DFT results

With optB86b-vdW, we obtain for InGa<sub>3</sub>Te<sub>4</sub>I<sub>4</sub> (No. 1) (remark: doubtful: it includes the strain energy of another functional's geometry) a mixing energy relative to InTeI and GaTeI in the C2/m structure of 4.399 meV/atom. With optPBE-vdW, we obtain for In<sub>3</sub>GaTe<sub>4</sub>I<sub>4</sub> (No. 1) a mixing energy relative to InTeI and GaTeI in the C2/m structure of 3.124 meV/atom.